First-principles data

hydroxylated monoclinic ZrO2(-111), with 4.5 bridging OH per nm², carrying the product of Mo(CO)6 → Mo(CO)5* + CO, reaction Mo(CO)5* + H2 → Mo(CO)4(H2)* + CO, 1.33 nm² slab cell, gas phase at 10 Pa / transition-state theory on optB88-vdW//r²SCAN+rVV10 (remark: not checked against measurements; the ligand could probably leave far faster unaided) / log10 of the rate constant from the adsorbed state in s⁻¹ at 250 °C 3.0
A-La2O3, cadmium substituting for lanthanum (Cd_La) / G0W0@r²SCAN + r²SCAN relaxation energies (remark: r2SCAN misplaces the host's 4f levels; the host's gap may be too narrow; the carriers probably lie mostly on the host's atoms; not converged with the cell's size; not checked against measurements) / charge-state transition level (3-/-) referenced to the VBM 4.41 eV
an isolated pair of neutral Mg and Bi atoms, lowest electronic state found, head-on collision, by centre-of-mass energy / scalar-relativistic CCSD(T) (remark: not checked against measurements; lacks spin-orbit coupling, which matters here) / distance of closest approach at 1 eV 2.225 angstrom / distance of closest approach at 3 eV 1.995 angstrom / distance of closest approach at 10 eV 1.684 angstrom / distance of closest approach at 30 eV 1.375 angstrom / distance of closest approach at 100 eV 1.065 angstrom
amorphous Al2O3 with 7.2 OH/nm², reaction [C4H9O3P]H* + Ru(EtCp)2 → [C4H9O3P]Ru(EtCp)* + EtCpH (Ru(EtCp)2 = bis(ethylcyclopentadienyl)ruthenium) at a full inhibitor layer of butylphosphonic acid (bound by BuPO3H2 + OH* → PC4H10O3* + H2O; 5.4 per nm²), less one molecule per cell,, 1.11 nm² slab cell, gas phase at 10 Pa / transition-state theory on optB88-vdW//r²SCAN+rVV10 (remark: not checked against measurements; one patch of a glass that a learned potential made; the reference layer relaxed to a lower form; the slab has a lower form; with estimated vibrations) / Arrhenius activation energy of the surface reaction starting from the adsorbed state at 250 °C 2.16 eV / log10 of the rate constant from the adsorbed state in s⁻¹ at 250 °C -9.0 / log10 of the backward rate constant (s⁻¹) at 250 °C 5.6 / EA (Arrhenius) for volatile product desorption at 250 °C 0.78 eV / log10 of the desorption rate constant of the gaseous product in s⁻¹ at 250 °C 9.4 / log10 of the fraction of impinging molecules that react at 250 °C -17.4
S substituting for Al at the Σ7 (321)[-111] symmetric tilt grain boundary in CsCl-type NiAl, 3.26 solute atoms per nm² / r²SCAN (remark: the solute changed the boundary's structure) / minimum S-Ni distance 2.25 angstrom / minimum S-Al distance 2.61 angstrom / Bader-analysis charge state of the sulfur solute (negative = electrons gained) -0.87 e / additional expansion perpendicular to the boundary plane vs. the clean boundary 0.03 angstrom
substrate-free ultrathin film of anatase-type TiO2 (parent space group I41/amd, (001) orientation, 6 cation layers), double-sided adsorption, 1 NH3 per side per (2×2) cell of 57 Å² / PBEsol on r²SCAN+rVV10 geometries (remark: not checked against measurements; sensitive to the arrangement of H) / absolute difference in E_vac between the top and bottom surfaces 0.00 eV
loss of F from Al(CH3CH(CH2)CH3)F* forming Al(CH3CH(CH2)CH3)* and F* over RuAl(100) (Al-terminated) / rev-vdW-DF2 (remark: this method puts whole depositions too far uphill) / ΔE_rxn (species adsorbed separately) 0.65 eV
Cu(111) with a terrace H density of 1.1 per nm², etch step *Cu + *H → CuH(g) (the Cu is an adatom, and takes H from the terrace), surface area of 0.88 nm² per cell / r²SCAN+rVV10 / copper-hydrogen distance in the transition-state geometry, for the bond that forms 1.98 angstrom / Cu–H separation at the saddle point (shortest of 3 bonds broken in the reaction) 1.78 angstrom / Cu–H separation at the saddle point (longest of 3 bonds broken in the reaction) 1.80 angstrom / lower bound on the imaginary frequency of the transition state 36 cm^-1
fluorinated β-Ga2O3(010) with 11.6×10¹⁴ F/cm², reaction Ga* + 3 F* + HCOOH(g) → Ga vacancy + GaF2(HCOO)(g) + HF(g) at a top Ga atom (originally bonded to 3 F and 2 O), surface area of 1.37 nm² per cell / r²SCAN+rVV10 (remark: this method missed its lab check on which materials etch; the surface is metastable, as it has a lower form) / overall reaction energy, normalised to the number of atoms removed 4.50 eV
bare Ru(0001) surface versus a methylated amorphous SiO2 surface used to model SiOCH, with 2.8 Si-CH3 and 1.4 OH per nm², initial uptake of tricarbonyl(1,3-cyclohexadiene)ruthenium after the inhibitor butanal (100 Pa; a layer with a one-molecule gap in each cell wherever it stays), at 10 Pa precursor / transition-state theory on rev-vdW-DF2//r²SCAN+rVV10 (no better than guessing on published processes) (remark: this method missed its lab check on sticking probabilities; first steps on ideal surfaces, not a film's selectivity; one patch of a glass that a learned potential made; the limits are for a further step that takes 1 s or no time; the slab may have a lower form; this approach missed its lab check on selectivity; uptake on Ru(0001) may be too high) / log10 uptake-rate ratio, Ru(0001) over SiOCH, at 150 °C (lower bound) 6.7 / log10 uptake-rate ratio, Ru(0001) over SiOCH, at 250 °C (lower bound) 5.1 / log10 uptake-rate ratio, Ru(0001) over SiOCH, at 350 °C (lower bound) 4.1 / upper bound of log_10(r_Ru(0001)/r_SiOCH), r = uptake rate, at 150 °C 9.1 / upper bound of log_10(r_Ru(0001)/r_SiOCH), r = uptake rate, at 250 °C 7.0 / upper bound of log_10(r_Ru(0001)/r_SiOCH), r = uptake rate, at 350 °C 5.5
the aqueous cleavage of the Si-O bond of Si(CH3)3-OSiH3 (a cluster model of a low-k organosilicate) by water (helped by acetic acid), 3 further explicit waters, etchant at 1 mol/L, direct path with no adduct / LC-ωPBE-D3(BJ)/SMD//B3LYP-D4 (remark: this method missed its lab check; the change with temperature is unreliable) / common logarithm of the transition-state theory (TST) rate per bond per second in 1 molar etchant at 80 °C -3.6
O-site Cl in amorphous Ga-Zn mixed oxide ([Ga]:[Zn] = 2:1), at the oxygen site bound to gallium at 1.84 and 1.88 Å and to zinc at 1.96 Å before defect formation / HSE (remark: a learned potential made the glass; not checked against measurements; one site in one model; includes a lasting rearrangement of the glass) / charge-state transition level (-/+) under the CBM -0.28 eV
tetragonal InBi in #129, r²SCAN geometry / PBEsol + Boltzmann transport with a constant mean free path (remark: the same calculation in r2SCAN missed its lab check; without dispersion, so weakly bound layers or chains may lie too far apart; the mean Hall coefficient's sign depends on the scattering that is assumed) / ordinary RH (B ∥ a, B → 0, 295 K) 3.59 ×10⁻¹⁰ m³/C / 295 K low-field ordinary Hall coefficient (B along c, electrons negative, holes positive) 10.8 ×10⁻¹⁰ m³/C / directionally averaged low-field Hall coefficient R0 at T = 295 K 5.99 ×10⁻¹⁰ m³/C
[Cr(C6H5N3)(H2O)5]³⁺(aq) ⇌ [Cr(C6H5N3)(OH)(H2O)4]²⁺(aq) + H⁺(aq), ligand, in any protonation state: benzotriazole / r²SCAN-D4/SMD//B3LYP-D4 with no outer waters and a literature proton hydration energy (remark: the same calculation in ωB97M-V/SMD missed its lab check; the method's mean absolute error on like measurements is 4.0 log units) / pK_a at 25 °C -4.5
rock salt Al0.67Sc0.33N with Mg on 4.17% of the cation sites and O on 4.17% of the anion sites, stress-free, one quasi-random Al30Sc16Mg2N46O2 cell / LDA (remark: the same calculation in r2SCAN+rVV10 missed its lab check) / ΔE vs. wurtzite (B4) -0.8 meV per formula unit
AlN:B (layered hexagonal, planarity enforced, 25% of all cation sites, alternate (0001) planes doped), Al36B12N48 supercell, cell shape and volume relaxed to zero stress / r²SCAN+rVV10 / average Bader charge of Al 2.52 e / average Bader charge of B 2.26 e / average Bader charge of N -2.45 e
removal of one chlorine atom from an isolated SbCl5 molecule to leave SbCl4 / CCSD(T)//ωB97X-D3(BJ) (remark: not checked against measurements) / bond dissociation energy D_0 2.54 eV
Si dangling bond (backed by two Si and one Ge) with added F near the interface of HfO2/SiO2 on Si0.5Ge0.5(001) strained to Si, 0.6 Å into Si0.5Ge0.5 from interface 1 (top (001) face of Si0.5Ge0.5, in contact with SiO2) / HSE (remark: one site in one model) / net spin polarization N↑ − N↓ in charge state 0 0.00 μ_B / nearest-neighbor distance of the F atom, to Si, charge state 0 1.61 angstrom / intrinsic atomic orbital charge, F atom, q = 0 -0.54 e
amorphous SiO2 with 4.1 OH/nm², reaction [C2F3O2]* + Mo(CO)6 → [C2F3O2]Mo(CO)5* + CO at a full inhibitor layer of CF3COOH (bound by CF3COOH + OH* → C2O2F3* + H2O; 3.4 per nm²), 1.45 nm² slab cell, gas phase at 10 Pa / transition-state theory on optB88-vdW//r²SCAN+rVV10 (remark: not checked against measurements; an unconfirmed saddle; one patch of a glass that a learned potential made; the slab has a lower form; with estimated vibrations) / log10 of the net turnover frequency in s⁻¹ at 150 °C, neglecting competing reactions -8.1 / log10 of the net turnover frequency in s⁻¹ at 250 °C, neglecting competing reactions -6.5 / log10 of the net turnover frequency in s⁻¹ at 350 °C, neglecting competing reactions -5.4
water-solvated SiF3-OSi(OH)F2, prior to attack on the bond marked by the dash / B3LYP-D4/C-PCM / Si-O bond distance (bond to the leaving group) 1.583 angstrom
Cl/Si(111) at a coverage of one Cl on every top-layer Si atom, etch step (*Si)3SiCl + HF(g) → (*Si)3SiF + HCl(g) (HF replacing Cl), simulation cell of 1.15 nm² / r²SCAN+rVV10 (remark: this method missed its lab check on barriers; a higher saddle may lie on the way) / Ea (from the adsorbed state) 1.43 eV / saddle-point energy relative to the separated-reactant asymptote 1.26 eV / reverse barrier from the adsorbed products 1.63 eV
gaseous RuOBr3, name: tribromooxoruthenium / ωB97M-V//ωB97X-D3(BJ) / contribution of ruthenium 4d atomic orbitals to the molecular orbital holding the excess electron in the relaxed anion 60 % / contribution of bromine 4p atomic orbitals to the molecular orbital holding the excess electron in the relaxed anion 31 % / contribution of oxygen 2p atomic orbitals to the molecular orbital holding the excess electron in the relaxed anion 8 % / r_rms of the extra electron's orbital in the relaxed anion 1.8 angstrom
amorphous HfO2 with 6.7 OH/nm², reaction O-[C6H11]* + HfCp(NMe2)3 → O-Hf(C5H5)(NMe2)2* + [C6H11]NMe2 (HfCp(NMe2)3 = (cyclopentadienyl)tris(dimethylamido)hafnium) at a full inhibitor layer of 3-hexyne (bound by hexyne + H* → C6H11*; 2.5 per nm²), A = 1.19 nm² per cell / ωB97M-V//r²SCAN+rVV10 (remark: not checked against measurements; a higher saddle may lie on the way; an unconfirmed saddle; one patch of a glass that a learned potential made) / ΔE‡ relative to the separated reactants 1.28 eV / activation barrier relative to the adsorbed state 2.16 eV
reaction MoCp2* + H* → Mo(Cp)* + CpH* on Si-terminated Mo3Si(110) / harmonic transition-state theory on RPBE//rev-vdW-DF2 (remark: the saddle is only one stage's, and another may be higher; DFT didn't follow the whole path) / log10 of the forward rate constant in s⁻¹ at 200 °C, per site at unit coverages 10.2 / log10 of the forward rate constant in s⁻¹ at 300 °C, per site at unit coverages 10.8 / log10 of the forward rate constant in s⁻¹ at 400 °C, per site at unit coverages 11.2 / log10 kb (s⁻¹ per site, unit coverages) at 300 °C -3.1